Simulation summary

| Crystal | Symmetry | System | Method | Remark | Result | experimental value |
|---|---|---|---|---|---|---|
| NbY₁₁F₃₆ | P1 | - | HSE06 | - | calculated Eg 3.3 eV | - |
| HgY₂Te | Cmcm | - | r²SCAN+rVV10 | - | net magnetization 0.0 Bohr magnetons per atom | - |
| Sr4V4O11 | C2 | - | r2SCAN | - | calculated Eg 0.8 eV | - |
| AuCsGeSe₃ | C2/m | - | r²SCAN+rVV10 | - | atomic volume 32 Å^3/atom | - |
| SnZrO₃ | R3̄ | neutral vacant Zr site | r2SCAN | - | change in net spin moment caused by a single vacancy 0.00 Bohr magnetons | - |
| Sc₃BiS₆ | P2₁/m | (301̄) face | r2SCAN | - | non-dissociative H₂ adsorption energy with the r2SCAN functional -0.14 eV | - |
| Ru₂W | I4₁/amd | (001) face | RPA, on RPBE's structures | - | adsorption energy of CO in the random phase approximation -2.26 eV | - |
| SnAg₂Pd₅ | I4/mmm | (116) face | r2SCAN | - | surface energy γ 1.4 J/m2 | - |
| Pt₃Ni | R3̄m | - | r2SCAN | - | atomic volume 14 Å^3/atom | - |
| TlBiTe2 | R-3m | - | r2SCAN | - | incompressibility 32 GPa | - |
| CuIr₂La₆ | P3̄1m | (21̄1̄2) face | PBEsol | - | vacuum work function 2.9 eV | - |
| MoSc₂O₆ | P4₂/mnm | - | HSE06 | - | calculated Eg 3.1 eV | - |
| Mn₃N | P6₃22 | - | r²SCAN+rVV10 | - | formation enthalpy -0.4 eV atom⁻¹ | Mn3N (phase not stated): formation enthalpy = -31.2 kcal/mol (298 K) |
| ordered Mg₀.₂₅Hg₀.₂₅Zn₀.₅Se | I4̄2m | (102) face | r²SCAN+rVV10 | - | E_vac − E_VBM 6.0 eV | - |
| Ir₂MoTi₃ | Cmmm | (151) face | r2SCAN | - | vacuum work function 4.2 eV | - |
| Al₉Ir₂Sr | I4₁/amd | - | r2SCAN | - | formation enthalpy -0.6 eV atom⁻¹ | - |
| Hf2TcGa2 | P4/mbm | - | r2SCAN | - | calculated Eg 0.0 eV | - |
| Ni₆MnGe | P4/mmm | - | r2SCAN | - | shear modulus 91 GPa; tensile modulus 238 GPa | - |
| HfSr₂S₄ | Pbam | (111) face | r²SCAN+rVV10 | about 0.8 eV more on a face of like energy | depth of the conduction band minimum below the vacuum level in semilocal DFT 2.65 eV; ionisation potential from a semi-local functional 4.45 eV | - |
| TaAlSrBaO₆ | F4̄3m | - | r2SCAN | - | net magnetization 0.0 Bohr magnetons per atom | - |
| Co₁₄Sr₂₁O₄₃ | C2/m | - | r2SCAN | - | ρ_calc 5.33 g cm⁻³ | - |
| In₃ZnSr | I4mm | (101) face | RPBE | on the Sr side of (101), N next to Sr, H to In and Sr | Ea(NH₃(g) dissociative adsorption, RPBE) 0.71 eV; DFT-RPBE NH₃ dissociation barrier relative to the adsorbed molecule 1.25 eV; RPBE transition-state energy for NH₃ dissociation 0.706 eV; RPBE energy of NH₃ fragments coadsorbed on neighboring sites -0.17 eV | - |
| TaRhSi | Pnma | (210) surface | r2SCAN | - | surface energy γ 2.5 J/m2 | - |
| Sr₂LiNH₂ | Pnma | - | r2SCAN | - | ε∞ (r2SCAN) 4.79 | - |